Computed values

| compound | case | functional | remark | result |
|---|---|---|---|---|
| α-quartz silica | defect pair of substitutional C on the Si site and a Na interstitial, charge 0, C1 symmetry, local vibrational mode: the 2nd highest of 2, in a phonon gap | HSE06 at r²SCAN's lattice | its lab check passed, but had no case like this; may lie within the host's longitudinal optical band | mode frequency (harmonic) 902 cm^-1 |
| adsorbate-free Si(001)-(2x1) | band of the bend of SiH bonded to three Si (2 modes per cell) at the reacting site after the step H2O(g) → OH* + H* (at the two atoms of one dimer (bare Si and bare Si)), slab model with a cell area of 2.4 nm² | DFT (PBEsol) | the product may have lower forms | intensity-weighted harmonic frequency ΣI_iω_i/ΣI_i 584 cm^-1 |